Computed values

When the gas-phase dissociation Nb(NMe2)3⁻ → Nb(NMe2)2 + NMe2⁻ is calculated with ωB97M-V//ωB97X-D3(BJ) (remark: not checked against measurements; a ground state's spin is unsure), the ΔE_diss(0 K) is 3.13 eV. We ran DFT (r2SCAN) on an O atom (bonded to 2 Ga and 1 Zn; 2.62 Å from the defect) at interstitial H (charge -1; as a hydroxyl; nearest metals Zn at 2.4 Å, Ga at 2.4 Å, Ga at 2.5 Å, Ga at 2.6 Å and In at 2.7 Å) in underdense amorphous InGaZnO4 of density 5.53 g/cm³ (remark: not checked against measurements; a learned potential made the glass; metals trap two of the electrons, and in HSE06 such forms are almost never as stable as charge +1; includes a lasting rearrangement of the glass; without the cell's charged background, about 0.2 eV higher per unit of positive charge; with the core hole its sign may differ) and found that its initial-state ΔBE(O 1s) vs. the O mean in the defect-free film is -0.30 eV and its initial-state ΔBE(O 1s) vs. the same atom without the defect is -0.19 eV. We ran rev-vdW-DF2//r2SCAN+rVV10 on the reaction Hf* + 4 Cl* + 2 THF(g) → Hf vacancy + HfCl4(THF)2(g) at a top Hf atom (originally bonded to 4 O and 3 Cl) on chlorinated m-HfO2(-111), Cl areal density 9.2 × 10¹⁴ cm⁻² (surface area of 1.31 nm² per cell) (remark: not checked against measurements; includes the strain of a crowded layer; may include a rearrangement of the surface) and found that its overall energy of reaction per atom etched is -0.86 eV. When an isolated pair of neutral Sc and Zn atoms (lowest electronic state found, spin-unrestricted) is calculated with scalar-relativistic Hartree-Fock (remark: unlike r2SCAN's), the N↑ − N↓ at 0.45 Å separation is 1 and the N↑ − N↓ at 2.6 Å separation is 1. When the gas-phase reaction Hf(NMe2)3(NEt2) → Hf(NHEt)(NMe2)3 + C2H4 is calculated with transition-state theory on ωB97M-V//PBE0-D3(BJ) (remark: not checked against measurements), the log10 of the high-pressure-limit unimolecular rate constant k∞ in s⁻¹ at 200 °C is -17.4, the log10 of the high-pressure-limit unimolecular rate constant k∞ in s⁻¹ at 300 °C is -12.0 and the log10 of the high-pressure-limit unimolecular rate constant k∞ in s⁻¹ at 400 °C is -8.2. When gaseous HfOCl⁻ (anion of: chlorooxohafnium) is calculated with ωB97M-V//ωB97X-D3(BJ), the spin multiplicity of the ground state is 1. We ran r2SCAN on r2SCAN+rVV10 geometries on a surface Ir atom (bonded to 9 Ir, and to O of the adsorbate; 1.2 Å below the adsorbate-free surface's top heavy atom) beside intact adsorbed MoO2Cl2 on Ir(111), with a quarter layer of O in fcc hollows (2×2) (coverage 0.98 per nm²) (remark: a bond of the surface opens) and found that its Bader effective charge of iridium in the ground state is 0.20 e and its Bader charge on Ir in the core-hole state, including the charge of the hole is 0.03 e. When HF adsorbed on Mo(110) is calculated with RPBE//rev-vdW-DF2 (remark: the same calculation in rev-vdW-DF2 missed its lab check), the binding energy to the surface (negative if bound) is -0.05 eV. We ran harmonic transition-state theory on r2SCAN+rVV10//rev-vdW-DF2 on the reaction WO(OH)Cl2* → WO2Cl2* + H* on Si-terminated tetragonal WSi2(112) (remark: the same calculation in rev-vdW-DF2 missed its lab check on barriers) and found that its log₁₀(k_−1/s⁻¹), reverse step, per site with θ = 1 for each reacting adsorbate, T = 300 °C is -2.7. When an In atom (with a share of the trapped electrons; neighbours O at 2.10, 2.18, 2.35 and 2.52 Å; nearest metal Ga at 2.77 Å; 2.86 Å from the defect) at interstitial H (charge -1; as a hydroxyl; nearest metals Ga at 2.4 Å, Zn at 2.6 Å, Ga at 2.6 Å, Ga at 2.6 Å and In at 2.9 Å) in amorphous phase of In-Ga-Zn-O with 2:1:1 cation stoichiometry is calculated with LAK on r2SCAN geometries (remark: such values missed their lab check, which had only other elements; a learned potential made the glass; the structure isn't a minimum in HSE06; metals trap two of the electrons, and in HSE06 such forms are almost never as stable as charge +1; includes a lasting rearrangement of the glass), the nuclear quadrupole interaction constant C_Q(¹¹⁵In) is -411 MHz and the quadrupole asymmetry parameter η is 0.38. When a Mn dopant on a Mo site in 2H-MoS2 is calculated with hybrid DFT (HSE06), the nearest-neighbour Mn–S distance, charge state -2 is 2.31 Å and the off-centre displacement of the Mn atom at charge -2 is 0.01 Å. When an O vacancy in a stack of amorphous Al2O3 between Ru(0001) electrodes (7.1 Å from the electrode's outer plane at interface 1, in the amorphous Al2O3, at a site bonded to 3 Al, 10.5×10¹³ per cm²) is calculated with hybrid DFT (HSE06) (remark: one site in one model; run without spin), the number of electrons the electrode gains from the defect, from Bader analysis is 1.14 and the smallest Al-Al separation across the vacancy is 3.35 Å. We ran ωB97M-V//ωB97X-D3(BJ) on the gas-phase DI channel e⁻ + InH3(PH3) → 2e⁻ + InH2(PH3)⁺ + H (remark: not checked against measurements) and found that its thermochemical reaction threshold ΔE(0 K) is 8.94 eV. When a vacancy on Ge's site in zinc-blende GeSi (F-43m) (ordered model, charge +2) is calculated with hybrid DFT (HSE06) (remark: from a small supercell, whose images affect the defect strongly; a lower structure may have been missed; this charge state may not be the stable one), the distance from the vacancy site to its 4 nearest Si neighbors is 2.47 Å. When one As atom filling a single Rh vacancy 4.3 Å beneath the Al/Rh-terminated (110) facet of RhAl is calculated with rev-vdW-DF2, the height of As relative to the top atomic plane of the clean surface is -4.07 Å, the off-center displacement of As is 0.26 Å, the minimum As–Al interatomic distance is 2.63 Å, the minimum As–Rh interatomic distance is 2.75 Å, the Bader effective charge of As is -0.95 e and the maximum host-atom displacement is 0.24 Å. When an O atom (bonded to 3 Ga; 1.85 Å from the defect) at an O vacancy (charge +2; the missing O was bonded to 3 Ga; nearest metals Ga at 1.8 Å, Ga at 2.2 Å, Ga at 2.4 Å, Ga at 2.4 Å and Ga at 3.2 Å) in Ga2O3 in the amorphous phase is calculated with LAK on r2SCAN geometries (remark: such values missed their lab check; a learned potential made the glass; includes a lasting rearrangement of the glass), the ¹⁷O quadrupolar coupling constant C_Q is 5.98 MHz. When Sn-O bond breaking by acid hydrolysis (H3O⁺, aqueous) in the Sn(OH)3-OSn(OH)3 cluster model of SnO2 (1 further explicit water, etchant at 1 mol/L, hydrolysis) is calculated with ωB97M-V/SMD//B3LYP-D4 (remark: this method missed its lab check; includes the metal's uptake of water; the metal may hold too few waters; with so few waters the separated reactants lie too high, so the etchant seems too reactive; forms with a further bridge, which can be much lower, were left out), the reactant complex (RC) electronic energy relative to infinitely separated reactants is -117.3 kJ mol⁻¹, the E_el(TS) − ΣE_el(isolated reactants) for Sn–O cleavage is -86.1 kJ mol⁻¹ and the E_elec(PC) rel. to isolated reactants is -88.3 kJ mol⁻¹. When wurtzite Al0.67Sc0.33N with Lu on 12.5% of the cation sites (stress-free, one quasi-random Al26Sc16Lu6N48 cell, single domain) is calculated with DFT (r2SCAN) (remark: the same calculation in r2SCAN+rVV10 missed its lab check), the piezoelectric strain constant d33 is 35.3 pm/V, the piezoelectric strain constant d31 is -12.7 pm/V, the piezoelectric strain constant d15 is -1.9 pm/V and the d33,f (clamped film, along c) is 16.19 pm/V. We ran r2SCAN on r2SCAN+rVV10 geometries on an O atom (bonded to Ru, and to 3 Cu of the surface; one of 3 alike) of intact adsorbed RuO4 on clean (111) surface of copper (adsorbed at an areal density of 1.14/nm²) and found that its Bader effective charge of oxygen in the ground state is -0.97 e, its Bader charge on O in the core-hole state, including the charge of the hole is -0.70 e and its adsorbate's uptake of Bader electrons in response to core ionisation (overstates the charge transfer) is 0.79. We ran DFT-LDA on polar orthorhombic (Pca21) HfO2 with uncompensated vacancies on 1.56% of the O sites ((111) film at 0% biaxial strain, Hf32O63 cell, uniform polarization reversal through the tetragonal structure) (remark: not checked against measurements) and found that its ΔE_sw (switching barrier) is 78.1 meV per formula unit, its energy offset of the reversed-polarization state from the starting state, without dopant migration is 0.1 meV per formula unit and its P_sp (half the switching charge along c) is 57.6 μC/cm². We ran a collision-limit estimate on r2SCAN-D4//PBE0-D3(BJ) on the gas-phase reaction MoF5(NiPr2) → MoF5 + NiPr2 (remark: not checked against measurements) and found that its log₁₀ of the upper-bound high-pressure-limit rate coefficient in s⁻¹ at 200 °C is -2.5, its log₁₀ of the upper-bound high-pressure-limit rate coefficient in s⁻¹ at 300 °C is 1.5 and its log₁₀ of the upper-bound high-pressure-limit rate coefficient in s⁻¹ at 400 °C is 4.3. When the aqueous equilibrium [Bi(H2O)8]³⁺ + C3H4N2 ⇌ [Bi(C3H4N2)(H2O)7]³⁺ + H2O (ligand, in any protonation state: pyrazole) is calculated with PBE0-D3(BJ)/SMD//B3LYP-D4 with no outer waters (remark: the same calculation in ωB97M-V/SMD missed its lab check; the method's mean absolute error on like measurements is 8.8 log units), the log10 of the complex formation constant at 25 °C is 1.6. When hexagonal close-packed Re is calculated with DFT (r2SCAN) (remark: not checked against measurements; the lattice has imaginary phonons at 295 K in one or more functionals), the Re s-orbital share of the PDOS at E_F is 5 %, the Re p contribution to the projected density of states at the Fermi level is 7 % and the Re d contribution to the projected density of states at the Fermi level is 88 %. When the Cr + W system (two neutral atoms in free space) (lowest-energy electronic solution found) is calculated with scalar-relativistic r2SCAN, the relative energy E_rel of the second-lowest vs. the lowest electronic configuration found at 0.7 Å is 0.12 eV, the relative energy E_rel of the second-lowest vs. the lowest electronic configuration found at 0.8 Å is 0.98 eV, the relative energy E_rel of the second-lowest vs. the lowest electronic configuration found at 1.1 Å is 0.96 eV, the relative energy E_rel of the second-lowest vs. the lowest electronic configuration found at 1.2 Å is 0.88 eV and the relative energy E_rel of the second-lowest vs. the lowest electronic configuration found at 1.3 Å is 0.90 eV.